the reaction SiH₃CH₃* → CH₃* + SiH₃* on Si-terminated tetragonal WSi₂(112) precovered with 4.0 N(CH₃)₂ per nm² (1.24 nm² surface supercell) was studied in RPBE//rev-vdW-DF2 (remark: not checked against measurements), where its reaction energy (each species adsorbed separately) equals 0.32 eV.
Within r2SCAN+rVV10//rev-vdW-DF2, the H-transfer step from adsorbed N₂H₄ to the Rh(100) surface, N₂H₄* → NH₂NH* + H* (remark: not checked against measurements) is found to have a reaction energy (each species adsorbed separately) of -0.50 eV.
the AlH(CH₃)₂* → Al(CH₃)₂* + H* step on Al-terminated Al₃Ti(110) at a N(CH₃)₂ precoverage of 3.6 nm⁻² (1.4 nm² surface supercell) was studied in r2SCAN+rVV10//rev-vdW-DF2 (remark: this method puts whole depositions too far uphill; the layer rearranges into a higher form than its reference, and a lower one may exist; an adsorbed state may be short-lived; it may split as it lands), where its reaction energy (each species adsorbed separately) equals -0.19 eV.
the reaction HI* → H* + I* on Mo(110) precovered with 2.3 acac per nm² (1.75 nm² cell, acac: acetylacetonate) was studied in optB88-vdW//rev-vdW-DF2 (remark: not checked against measurements; the layer rearranges into a higher form than its reference, and a lower one may exist; the layer has a lower arrangement that the search missed), where its reaction energy (each species adsorbed separately) equals -2.57 eV.
the reaction Hf(N(CH3)2)4(NH)* + H* → Hf(N(CH3)2)3(NH)* + HN(CH3)2* on Hf/N-terminated HfN(100) was studied in RPBE//rev-vdW-DF2 (remark: this method puts whole depositions too far uphill), where its reaction energy (each species adsorbed separately) equals -0.20 eV.
Within optB88-vdW//rev-vdW-DF2, adsorbed SiH₄ + adsorbed Br → adsorbed SiH₃ + adsorbed HBr on Si-terminated Mo₅Si₃(110) (remark: not checked against measurements) is found to have a reaction energy (each species adsorbed separately) of 1.25 eV.
Ir(CH₂CCH₂)* → Ir* + CH₂CCH₂* on the Si-terminated IrSi(011) surface (b < a < c setting) with 16.5 Si nm⁻² preadsorbed (1.57 nm² surface supercell) was studied in rev-vdW-DF2 (remark: this method puts whole depositions too far uphill; the surface itself rearranges), where its reaction energy (each species adsorbed separately) equals -1.40 eV.
Within rev-vdW-DF2, the reaction SiIOCH(CH3)2* → CH3CH(CH3)O* + SiI* on Si-terminated C49-TiSi2(021) (axes a < c < b) (remark: not checked against measurements) is found to have a reaction energy (each species adsorbed separately) of -0.72 eV.
Ni(CH₂CHCH₂)* dissociation to Ni* + CH₂CHCH₂* on the Si-terminated (111) surface of NiSi₂ with a precoverage of 7.8 Si per nm² (1.15 nm² surface supercell) was studied in optB88-vdW//rev-vdW-DF2 (remark: this method puts whole depositions too far uphill; the surface itself rearranges), where its reaction energy (each species adsorbed separately) equals -0.28 eV.
Within rev-vdW-DF2, the reaction Ir(EtCp)(cod)* + O* → Ir(EtCp)* + cyclo[CH(O)CH2CH2CHCHCH2CH2CH]* on Ir(211) (cod: 1,5-cyclooctadiene) (remark: this method puts whole depositions too far uphill; an adsorbate's ring lies on the surface, and has nearly left its metal) is found to have a reaction energy (each species adsorbed separately) of -0.66 eV.
Within optB88-vdW//rev-vdW-DF2, Ni–ligand bond scission in Ni(CH₃CH(CH₃)NC(CH₃)NC(CH₃)CH₃)* forming Ni* and CH₃CH(CH₃)NC(CH₃)NC(CH₃)CH₃* on Ni₂Al₃(101̄1) with Al termination (remark: this method puts whole depositions too far uphill) is found to have a reaction energy (each species adsorbed separately) of -0.16 eV.
Within RPBE//r2SCAN+rVV10, the etch step *AlCl + HCl(g) → *AlCl-Cl + H (on 1 N), where Cl is shared with Al (HCl splitting its H-Cl bond; once the site has reacted with 1 HCl) on clean AlN(101̄0) (0.93 nm² supercell) (remark: not checked against measurements; other bonds change too; the product isn't quite the equation's) is found to have a reaction energy (from the separated reactants to the product) of -2.31 eV.
Within RPBE//rev-vdW-DF2, the reaction chd* → cyclo[CH2CHCHCHCHCH]* + H* on Si/Ti-terminated Ti5Si3(0001) (chd: 1,3-cyclohexadiene) (remark: not checked against measurements; the program warned about an electronic state) is found to have a reaction energy (each species adsorbed separately) of -0.81 eV.
Within RPBE//r2SCAN+rVV10, the reaction O-AlMeCl* + OH → O-AlCl(CH2)* + H2O (hydrogen abstraction by a radical; following O-H* + AlMe2Cl → O-AlMeCl* + CH4; the grafted Al is bonded to one O and one OH of the surface) on α-cristobalite SiO₂(101) at a hydroxyl coverage of 4.9 nm⁻² (one OH per silanol Si) (1.63 nm² surface cell) (remark: not checked against measurements) is found to have a reaction energy (from the separated reactants to the separated products) of -0.81 eV, a reaction energy (from the separated reactants to the adsorbed products, before desorption) of -0.88 eV and a desorption energy of the gaseous product of 0.07 eV.
Within r2SCAN+rVV10, the reaction H2 → H* + H* (dissociative adsorption) on clean β-Ga₂O₃(010) (surface cell area 1.37 nm²) (remark: not checked against measurements; a product with both H on O may be much lower) is found to have a reaction energy (from the separated reactants to the product) of -1.06 eV.
Within r2SCAN+rVV10//rev-vdW-DF2, the H-transfer step from adsorbed N(CH₃)₂ to the Pt(111) surface, N(CH₃)₂* → CH₃NCH₂* + H* (remark: not checked against measurements) is found to have a reaction energy (each species adsorbed separately) of -0.62 eV.